First-principles data

## BaSrSiO4 (#11), neutral native Sr interstitial, relative to the pure elements, supercell of 56 atoms
r2SCAN+D4 results
formation enthalpy: 5.24 eV